An O atom (bonded to 1 In, 1 Ga and 1 Zn; 3.94 Å from the defect) at interstitial H (charge +1; as a hydroxyl; nearest metals Zn at 2.5 Å, In at 2.6 Å, Ga at 2.6 Å, Zn at 2.6 Å and Zn at 2.8 Å) in underdense amorphous InGaZnO$_4$ of density 4.75 g/cm³ was studied in r²SCAN (remark: such values missed their lab check; a learned potential made the glass; includes a lasting rearrangement of the glass), where its NQCC C_Q for ¹⁷O equals 4.27 MHz and its EFG asymmetry parameter η equals 0.48.